Simulation summary

| Crystal | Symmetry | Case | Theory | Ionization energy [eV] |
|---|---|---|---|---|
| Mg4InGa3Sb4Se4 | P3m1 | (11-20) surface | r²SCAN+rVV10 | 4.55 |